LDA predicts that selenium-site chlorine (Cl_Se) (next to 3 Pb and 3 Sn) in triclinic SnPb2S2Se in P1, no. 1 (1 out of 6) has a theoretical energy separation between the highest filled and lowest empty states of 0.000 eV.
PBEsol gives monoclinic Sn3Pb3Se2Te4 in C2/m, no. 12 a theoretical energy separation between the highest filled and lowest empty states of 0.000 eV.
DSH gives oxygen-site nitrogen (N_O) (site 3 of 4) in monoclinic ordered Mg0.75Cd0.125Zn0.125O in C2/m, no. 12 (12.5% N doping) a theoretical energy separation between the highest filled and lowest empty states of 1.528 eV, a total spin magnetic moment of the cell of 1 μ_B and a maximum spin magnetic moment on a single atom of 0.824 μ_B.
r2SCAN+rVV10 predicts that a neutral missing phosphorus atom (v_P) (site 3 of 4) in monoclinic Al2InBP4 in Cm, no. 8 (supercell of 32 atoms) has a theoretical energy separation between the highest filled and lowest empty states of 0.000 eV.
HSE12s predicts that a neutral missing tellurium atom (v_Te) (site 3 of 7) in trigonal Bi2Sb4S2Te7 in P3m1, no. 156 (supercell of 45 atoms) has a theoretical energy separation between the highest filled and lowest empty states of 0.161 eV.
HSE06 predicts that a neutral aluminum antisite on the phosphorus site (Al_P) (site 5 of 6) in rhombohedral AlIn6P6Sb in R3m, no. 160 (supercell of 42 atoms) (remark: doubtful: the moment doesn't fit the electron count, so bands are partly filled on this k-mesh) has a theoretical energy separation between the highest filled and lowest empty states of 0.000 eV, a total spin magnetic moment of the cell of 0.977 μ_B and a maximum spin magnetic moment on a single atom of 0.133 μ_B.
r2SCAN+D3(BJ)-ATM predicts that nitrogen-site bromine (Br_N) in zinc-blende indium nitride (1 out of 16) (remark: doubtful: the moment doesn't fit the electron count, so bands are partly filled on this k-mesh) has a theoretical energy separation between the highest filled and lowest empty states of 0.000 eV.
PBEsol predicts that a 2D form of AuSb2S2 has a theoretical energy separation between the highest filled and lowest empty states of 0.000 eV.